DFT results

formula; system; theory; remark; result
Si0.5Ge0.5(100)-(2×1), with one Cl on each dimer atom; "etch step (*Si)SiCl3 + HCl(g) → *SiH + SiCl4(g) (HCl breaking the last Si-Si back bond; once the site has reacted with 2 Cl2), 1.22 nm² cell"; r2SCAN+rVV10; "this method missed its lab check on barriers; a barrierless path may exist; a higher saddle may lie on the way; includes the strain of a crowded layer; one random arrangement of the alloy; other bonds change too; the saddle covers only a later part of the step"; "forward activation energy, relative to the initial state (IS) 0.90 eV; apparent activation barrier relative to the separated reactants -0.29 eV"
Si(111) covered by 1 ML H (one per top Si atom); etch step (*Si)SiCl3 + HF(g) + H2O(g) → *SiH + H2O(g) + SiCl3F(g) (HF breaking the last Si-Si back bond, with H2O as the proton's relay), simulation cell with a 1.15 nm² cross-section parallel to the surface; rev-vdW-DF2//r2SCAN+rVV10; "r2SCAN+rVV10 missed its lab check on barriers; a higher saddle may lie on the way; the saddle covers only a later part of the step"; "activation energy from the adsorbed state 1.87 eV; apparent activation barrier relative to the separated reactants 1.15 eV"
amorphous SiO2 with 4.1 OH groups per square nanometer; reaction O-H* + BCl3 → O-BCl2* + HCl (first ligand exchange), cell cross-section 1.45 nm² parallel to the surface; ωB97M-V//r2SCAN+rVV10 with a CCSD(T) cluster correction; "r2SCAN+rVV10 missed its lab check on barriers; one patch of a glass that a learned potential made"; "activation energy from the adsorbed state 0.41 eV; relative energy of the transition state (zero = separated reactants) -0.36 eV; Ea,rev (from an intermediate) 0.48 eV; overall kinetic barrier for reaction and desorption (largest cumulative climb between any state and a later one) 0.41 eV"
bare anatase TiO2(101); ligand transfer O* + SF4 → O-SF3* + F*, which hands F to a top Ti atom (originally bonded to 5 O), 1.55 nm² cell; r2SCAN+rVV10; "not checked against measurements; no saddle was found; the barrier from the intact adsorbed state is unknown"; forward activation energy, relative to the initial state (IS) 0.00 eV
bare Mo(110) surface; "reaction Mo(PhEt)2 → Mo(PhEt)* + PhEt* (Mo(PhEt)2 = bis(ethylbenzene)molybdenum) at a full inhibitor layer of butanethiol (bound by BuSH → C4H9S* + ½ H2; 5.9 per nm²), less one molecule per cell,, cell footprint 1.54 nm²"; r2SCAN+rVV10; "not checked against measurements; from a constrained structure, not a true saddle; the inhibitors move aside, over an unknown barrier"; activation barrier from the adsorbed state 8.75 eV
hydroxylated monoclinic ZrO2(-111), with 4.5 bridging OH per nm²; reaction OH* + CF3COOH → O2CCF3* + H2O (surface group's replacement), 1.33 nm² cell; HSE06-D3(BJ)//r2SCAN+rVV10; "not checked against measurements; a barrierless path may exist; a higher saddle may lie on the way; a lower path may exist; the product isn't quite the equation's; the saddle covers only a later part of the step"; "activation energy relative to the initial point of the path 0.11 eV; relative energy of the transition state (zero = separated reactants) -1.66 eV; activation energy of the reverse reaction starting from the adsorbed products 0.31 eV; overall kinetic barrier for reaction and desorption (largest cumulative climb between any state and a later one) 0.93 eV"
Ru(0001), with a quarter layer of O in hcp hollows (2×2); reaction MoO2Cl2 → MoOCl2* + O*, 1.01 nm² cell; RPBE//r2SCAN+rVV10; "r2SCAN+rVV10 missed its lab check on barriers; a higher saddle may lie on the way"; "activation barrier from the adsorbed state 0.52 eV; ΔETS (vs. separated reactants) 0.43 eV"
Cl/Ge(001)-(2×1), Cl-covered everywhere but the reaction site; reaction SiH4(g) → SiH3* + H* (dissociative adsorption) at the two atoms of one dimer (bare Ge and bare Ge), cell cross-section 2.56 nm² parallel to the surface; r2SCAN+rVV10; "this method missed its lab check on barriers; the adsorbed state is at another site"; "activation energy from the adsorbed state 0.74 eV; max(Ej − Ei) over all states i and later states j of the reaction path 0.74 eV"
bare amorphous HfO2; ligand transfer O* + Hacnac → O-H* + acnac* (acnac = 4-iminopent-2-en-2-olate), which hands acnac to a top Hf atom (originally bonded to 5 O), 1.19 nm² cell; r2SCAN+rVV10; "not checked against measurements; one patch of a glass that a learned potential made"; "activation energy from the adsorbed state 0.43 eV; apparent activation barrier relative to the separated reactants -2.09 eV; reverse activation energy 0.01 eV"
amorphous Al2O3 surface bearing 7.2 OH groups per nm²; reaction OH* + ethanedithiol → C2H5S2* + H2O (ethanedithiol = 1,2-ethanedithiol), cell footprint 1.11 nm²; rev-vdW-DF2//r2SCAN+rVV10; "r2SCAN+rVV10 missed its lab check on barriers; one patch of a glass that a learned potential made; the slab has a lower form"; "activation barrier from the adsorbed state 0.53 eV; ΔETS (vs. separated reactants) -0.46 eV"
bare TiN(100); "reaction [C6H6N]* + Mo(NtBu)2(NMe2)2 → NMe2* + [C6H6N]Mo(NtBu)2(NMe2) (Mo(NtBu)2(NMe2)2 = bis(tert-butylimido)bis(dimethylamido)molybdenum) at a full inhibitor layer of aniline (bound by aniline → C6H6N* + ½ H2; 4.5 per nm²), 1.78 nm² cell"; r2SCAN+rVV10; "not checked against measurements; from a constrained structure, not a true saddle; its electronic state is in doubt"; activation barrier from the adsorbed state 5.80 eV
bare AlN(10-10); etch step Br2(g) → Br (on 1 Al and 1 N) + Br (on 1 Al) (Br2 breaking its Br-Br bond), 0.93 nm² cell; HSE06-D3(BJ)//r2SCAN+rVV10; "not checked against measurements; a lower path may exist"; "activation energy from the adsorbed state 0.05 eV; transition state energy ETS referenced to the free reactants -1.55 eV; reverse activation energy 1.30 eV"
H-terminated 4H-SiC(000-1) with bilayer steps; reaction CH3(g) + H* → CH4(g) (abstraction by a radical) at a surface Si atom at a step's edge, cell cross-section 2.62 nm² parallel to the surface; rev-vdW-DF2//r2SCAN+rVV10; r2SCAN+rVV10 missed its lab check on barriers; "activation energy from the adsorbed state 0.07 eV; relative energy of the transition state (zero = separated reactants) -0.06 eV; activation energy of the reverse reaction starting from the adsorbed products 1.01 eV; overall kinetic barrier for reaction and desorption (largest cumulative climb between any state and a later one) 0.15 eV"
(0001) surface of wurtzite CoO bearing 5.7 bridging OH groups per square nanometre, representing cobalt native oxide; "reaction Ru(dmbd)(CO)3 → C9H9O3Ru* + H* (by C-H scission; Ru(dmbd)(CO)3 = tricarbonyl(2,3-dimethylbutadiene)ruthenium), cell footprint 1.40 nm²"; rev-vdW-DF2//r2SCAN+rVV10; "r2SCAN+rVV10 missed its lab check on barriers; a lower path may exist; this method nearly closes the oxide's gap"; "activation barrier from the adsorbed state 0.97 eV; ΔETS (vs. separated reactants) 0.47 eV"
β-Si3N4(0001) with 6.0 NH2 and 6.0 NH per nm²; reaction N-H* + SiMe3(OMe) → N-SiMe3* + MeOH (first ligand exchange), 1.50 nm² cell; rev-vdW-DF2//r2SCAN+rVV10; r2SCAN+rVV10 missed its lab check on barriers; "activation energy from the adsorbed state 1.37 eV; relative energy of the transition state (zero = separated reactants) 0.93 eV; activation energy of the reverse reaction starting from the adsorbed products 0.90 eV; overall kinetic barrier for reaction and desorption (largest cumulative climb between any state and a later one) 1.37 eV"
otherwise bare GaP(001)(2×4) mixed-dimer surface; reaction CH3* + H* → CH4(g) (recombinative desorption) at the two atoms of one dimer (Ga-CH3 and P-H), cell cross-section 2.36 nm² parallel to the surface; HSE06-D3(BJ)//r2SCAN+rVV10; "r2SCAN+rVV10 missed its lab check on barriers; a higher saddle may lie on the way; the surface rearranged as it relaxed"; "activation energy Ea 1.67 eV; activation energy of the reverse reaction starting from the adsorbed products 1.62 eV"